Formula	Symmetry	Case	Theory	Remark	Result
orthorhombic N4 Nb3 Ta1	Cmmm	-	PET-MAD-S 1.6 (machine-learned potential)	-	bulk modulus B_0 250 GPa
Zn6S5Se	P-4m2	+1.5% uniaxial strain along [110]	DFT-PBEsol	-	E(ε) − E(0) 0.801 meV/atom; longitudinal stress in uniaxial tension (+) or compression (−) 0.880 GPa
Ba2ZrTiO6	Fm-3m	+2% uniaxial strain along [001]	DFT-HSE06	-	calculated smallest direct gap 3.868 eV
MnVO3	R-3	-	DFT-PBE	-	magnetization M 0.80 μ_B/atom
Na2TaNbO6	Pmm2	at 9 GPa	DFT-r2SCAN	doubtful	average electron effective mass 0.43 m_e
TiSi	Cmmm	-	DFT-r2SCAN	-	bulk modulus B_0 140 GPa
tetragonal Ru1 Si2 Ti1	P4/mmm	-	DFT (LDA)	-	heat of formation -0.51 eV per atom
Mo1 Se1 Te1	-	sheet	DFT-HSE06	doubtful	ionization potential 5.15 eV
Mg4HfTiSe8	P2221	-	MACE-MPA-0+D3(BJ) (machine-learned potential)	-	G_H 16.26 GPa; polycrystalline Young's modulus (Hill) 44.49 GPa; Hill-averaged Poisson ratio 0.368; polycrystalline longitudinal elastic wave velocity v_l 4.042 km/s; isotropic aggregate V_S 1.849 km/s; θ_D^el 215.6 K
tetragonal Ba1 Cu1 O4 Sn1	I4mm	at 8 GPa	r2SCAN+rVV10	doubtful	DOS near E_F (about ±0.2 eV) 0.114 states/eV per atom
cubic P1 Sc1	Fm-3m	with the lattice vectors of ScAs	r2SCAN+rVV10	without LO-TO splitting	highest Γ-point phonon frequency 249 cm-1
orthorhombic I2 O1 Sr2	Cmmm	-	DFT-PBE	-	lowest zone-center optical phonon frequency (negative if imaginary) -27.94 cm-1
tetragonal La1 Na1 O6 Ti2	I-42m	sheared by +3% between the [110] and [001] axes	SevenNet-0 (machine-learned potential)	-	E(ε) − E(0) -0.122 meV/atom; stress in shear 2.208 GPa
monoclinic Mo1 Re1 S2 Se2	Pm	-	TPSS	-	calculated band gap 0.00 eV
monoclinic Al4 Cd1 O7	C2/c	+2.4% strain applied along the [100] axis	rSCAN	-	volume per atom 12.2 Å³/atom
monoclinic Ge1 P4 Si1 Zn2	Pc	-	MACE-MPA-0 (machine-learned potential)	-	G_H 39.88 GPa; polycrystalline Young's modulus (Hill) 102.8 GPa; Hill-averaged Poisson ratio 0.288; polycrystalline longitudinal elastic wave velocity v_l 6.053 km/s; isotropic aggregate V_S 3.300 km/s; θ_D^el 402.8 K